| formula | symmetry | method | result |
|---|---|---|---|
| Sr6AuP2N | P21/c | r2SCAN+rVV10 | calculated minimum direct energy gap 0.23 eV; calculated band gap in the presence of spin-orbit coupling 0.17 eV |
| HgS2O6F2 | P-3 | hybrid DFT (HSE06) | calculated minimum direct energy gap 5.46 eV; calculated band gap in the presence of spin-orbit coupling 4.78 eV; calculated direct band gap with SOC 5.42 eV |
| KTl2SnBr6 | P21/c | r2SCAN+rVV10 | calculated minimum direct energy gap 0.34 eV; calculated band gap in the presence of spin-orbit coupling 0.33 eV |
| Cs2LiScCl6 | R-3m | hybrid DFT (HSE06) | calculated minimum direct energy gap 5.41 eV; calculated band gap in the presence of spin-orbit coupling 5.40 eV |
| Tl3CmS3 | P21/m | hybrid DFT (HSE06) | calculated minimum direct energy gap 1.88 eV; calculated band gap in the presence of spin-orbit coupling 1.42 eV |
| AcZrRuO6 | P312 | hybrid DFT (HSE06) | calculated minimum direct energy gap 3.01 eV |
| Na4Cd2Si3O10 | C2/c | hybrid DFT (HSE06) | calculated minimum direct energy gap 4.47 eV; calculated band gap in the presence of spin-orbit coupling 4.46 eV |
| Fr2KMnF6 | I4/mmm | r2SCAN+U | calculated minimum direct energy gap 1.78 eV; calculated band gap in the presence of spin-orbit coupling 1.76 eV |
| Rb5AsS4F2 | Amm2 | hybrid DFT (HSE06) | calculated minimum direct energy gap 3.21 eV; calculated band gap in the presence of spin-orbit coupling 3.21 eV |
| AgSbTeSe | Cm | hybrid DFT (HSE06) | calculated minimum direct energy gap 0.12 eV; calculated band gap in the presence of spin-orbit coupling 0.00 eV |
| Sr4Mn3O10 | I4/mmm | r2SCAN+U | calculated minimum direct energy gap 0.82 eV |
| C13H19NO2 | Cc | hybrid DFT (HSE06) | calculated minimum direct energy gap 4.86 eV; calculated band gap in the presence of spin-orbit coupling 4.86 eV |
| BaCr2Nb2O11 | C2 | hybrid DFT (HSE06) | calculated minimum direct energy gap 2.24 eV |
| BaSrNp2O6 | Cmmm | hybrid DFT (HSE06) | calculated minimum direct energy gap 3.31 eV |
| Sr3Pb(CO3)4 | R32 | hybrid DFT (HSE06) | calculated minimum direct energy gap 5.77 eV; calculated band gap in the presence of spin-orbit coupling 4.73 eV; calculated direct band gap with SOC 4.73 eV |
| TaTe4I | P-1 | r2SCAN+rVV10 | calculated minimum direct energy gap 0.50 eV; calculated band gap in the presence of spin-orbit coupling 0.36 eV |
| PtSnTe | P213 | hybrid DFT (HSE06) | calculated minimum direct energy gap 0.53 eV; calculated band gap in the presence of spin-orbit coupling 0.28 eV; calculated direct band gap with SOC 0.50 eV |
| Ca2CuO2I | R-3m | hybrid DFT (HSE06) | calculated minimum direct energy gap 3.81 eV; calculated band gap in the presence of spin-orbit coupling 3.16 eV; calculated direct band gap with SOC 3.41 eV |
| Li2PbMnF6 | R3 | hybrid DFT (HSE06) | calculated minimum direct energy gap 5.37 eV; calculated band gap in the presence of spin-orbit coupling 4.97 eV |
| Ba5P4 | Cmce | hybrid DFT (HSE06) | calculated minimum direct energy gap 1.75 eV; calculated band gap in the presence of spin-orbit coupling 1.52 eV |
| Cs3Rb2TlBr6 | C2/m | hybrid DFT (HSE06) | calculated minimum direct energy gap 4.76 eV; calculated band gap in the presence of spin-orbit coupling 4.40 eV; calculated direct band gap with SOC 4.48 eV |
| CsCuIBr6 | P1 | hybrid DFT (HSE06) | calculated minimum direct energy gap 2.07 eV; calculated band gap in the presence of spin-orbit coupling 1.97 eV |
| Ca3AsBr2Cl | P4/mmm | hybrid DFT (HSE06) | calculated minimum direct energy gap 2.51 eV; calculated band gap in the presence of spin-orbit coupling 2.44 eV |
| Tl2AgCrI6 | R3 | r2SCAN+U+rVV10 | calculated minimum direct energy gap 1.16 eV; calculated band gap in the presence of spin-orbit coupling 0.75 eV |